{"formula": "LaZn₇", "sg": "Immm, orthorhombic", "xc": "r2SCAN", "colour CIELAB (L*)": 83, "colour CIELAB (a*)": -2, "colour CIELAB (b*)": 3, "colour CIELAB (C*)": 4}